[ωB97M-V//r²SCAN+rVV10] atomic O adsorbed on fluorinated monoclinic HfO2(-111), with 18.3 F per nm², adsorbate surface density 0.76 × 10¹⁸ m⁻² (remark: not checked against measurements; the surface is metastable, as it has a lower form; a bond of the surface opens): adsorption energy (negative if bound) = -1.55 eV, adsorption energy per half O2 molecule consumed, free O2 as reference = 1.12 eV